Formula & Space group & System & Functional & Remark & Result \\
\hline
beta-Si3N4 & P63/m & vacancy of Si, charge -2, on the N site with 3 Si at 1.73 Å, atom: N with 1 N at 1.52 Å and 2 Si at 1.72 to 1.77 Å, part of the defect & r²SCAN & - & ground-state Bader charge of N -1.50 e \\
an N vacancy near the interface of pseudomorphic Al0.5Ga0.5N on GaN(0001) & - & 6.2 Å into the GaN from interface 2, the N face, (000-1), of GaN against Al0.5Ga0.5N, at a site bonded to 4 Ga & HSE06 & one site in one model & total spin moment in charge state +3 0.00 Bohr magnetons; d$_{min}$(Ga–Ga) across the vacancy, q = +3 3.87 Å \\
an intermediate of the gas-phase ligand exchange Ni(CH2CHCH2)Cp + BH3 → NiHCp + BH2CH2CHCH2 & - & singlet, with both the old and the new bonds & ωB97M-V//ωB97X-D3(BJ) & not checked against measurements & ΔH_298 with respect to the isolated reactants -82.9 kJ/mol \\
the aqueous equilibrium [Ni(H2O)6]²⁺ + CH3O3S⁻ ⇌ [Ni(CH3O3S)(H2O)5]⁺ + H2O & - & ligand, in any protonation state: methanesulfonate & ωB97M-V/C-PCM//B3LYP-D4 with no outer waters & the same calculation in ωB97M-V/SMD missed its lab check & common logarithm of the equilibrium binding constant at 25 °C 7.4 \\
reaction SiH$_{4}$* + Cl* → SiH$_{3}$* + HCl* on the Co/Si-terminated CoSi(100) surface & - & - & rev-vdW-DF2 & not checked against measurements & reaction energy with each species adsorbed separately 0.57 eV \\
gaseous Ir(C2H4)(CO) & - & name: carbonyl(ethylene)iridium & B2GP-PLYP-D3(BJ)//ωB97X-D3(BJ) & not checked against measurements & IP_vert 8.14 eV; AIE 7.68 eV; electron affinity (vertical) 1.35 eV; adiabatic electron affinity E$_{ea}$ 1.91 eV; VDE (anion) 2.24 eV \\
germanium (Ge) & No. 227 & lithium interstitial at a coherent twin boundary (CTB) lying on (111), charge +1, relative to its lowest site in the bulk & r2SCAN (VASP) & not checked against measurements; the reference site may not be converged & segregation energy at a site with 6 germanium neighbours, 0.0 Å from the fault centre -0.095 eV; segregation energy at a site with 2 germanium neighbours, 0.0 Å from the fault centre 0.426 eV; segregation energy at a site with 6 germanium neighbours, 1.6 Å from the fault centre 0.456 eV; segregation energy at a site with 4 germanium neighbours, 2.9 Å from the fault centre -0.024 eV; segregation energy at a site with 4 germanium neighbours, 3.7 Å from the fault centre -0.015 eV; segregation energy at a site with 4 germanium neighbours, 7.0 Å from the fault centre 0.001 eV \\
reaction MoO2(acac)2* + H* → MoO2(acac)* + Hacac* on Mo(110) & - & Hacac: acetylacetone (enol), acac: acetylacetonate & rev-vdW-DF2 & the saddle is only one stage's, and another may be higher; DFT didn't follow the whole path & stretched Mo-O bond length in the TS geometry (bond breaking) 2.47 Å; O···H distance in the TS geometry (bond making) 1.25 Å; magnitude of the imaginary vibrational wavenumber at the saddle point, slab kept rigid 1367 cm^-1; net Bader charge of the adsorbate at the transition state -3.03 e; ZPE correction to the forward barrier -0.08 eV \\
reaction Ni(CH2CHCH)* → Ni* + CH2CHCH* on Ni-terminated δ-Ni2Si(100) (axes b < a < c) & - & - & harmonic transition-state theory on rev-vdW-DF2 & this method missed its lab check on barriers; the saddle has no imaginary mode on a rigid slab & log10 of the forward rate coefficient in s⁻¹ at 200 °C 8.6; log10 of the forward rate coefficient in s⁻¹ at 300 °C 9.4; log10 of the forward rate coefficient in s⁻¹ at 400 °C 9.9; lg(k$_{rev}$/s⁻¹) at 300 °C, site-normalised, unit coverages 10.9 \\
gaseous CoH(CO)2 & - & name: dicarbonylhydridocobalt & ωB97M-V//ωB97X-D3(BJ) & - & ground-state 2S + 1 value 3 \\
the gas-phase dissociation PH2 → PH + H & - & - & PBE0-D3(BJ)//ωB97X-D3(BJ) & not checked against measurements & bond strength (BDE, 0 K) 3.20 eV \\
interstitial H at the coincidence interface of B20 CoSi(001) with Ru(0001) & - & one solute atom per 0.96 nm², matched at 5:15 surface cells, rotated by 11.6°, Ru strained by 2.5% and -1.4% & PBEsol & the same calculation in r2SCAN missed its lab check; an idealized interface, with no sites tried inside the Ru; the interface was relaxed in a higher electronic state; the conductor would break within itself first & effect of solute on work of separation, per solute atom, Rice-Wang (positive = cohesion-enhancing, negative = embrittling), CoSi-side fracture surface carrying the solute -0.27 eV \\